* amorphous SiO2 with 4.1 OH per nm², band of the bend of OH bonded to Si (3 modes per cell) at the reacting site after the step O-H* + HfCl4 → O-HfCl3* + HCl, 1.5 nm² cell: rev-vdW-DF2 (remark: not checked against measurements; one small patch, and a learned potential made the glass; the product may have lower forms) out-of-plane IR intensity per cell 31 km/mol